{"formula": "diffusion of the pair of substitutional S and a vacancy on Cu sites along the (211) twin boundary in θ-CuAl2", "xc": "PBEsol", "remark": "not checked against measurements; the defect's lowest form includes an antisite, and might come apart", "segregation energy from the same defect in bulk CuAl2 (negative if bound) [eV]": -0.78}